Calculated properties

D019 WCo3 (P63/mmc), -1% uniaxial strain along [0001] / EAM (force field) (remark: without LO-TO splitting) / top zone-centre optical mode: 307 cm-1
Al2In3P3As2 (Imm2) / DFT-PBEsol (remark: without LO-TO splitting) / top zone-centre optical mode: 407 cm-1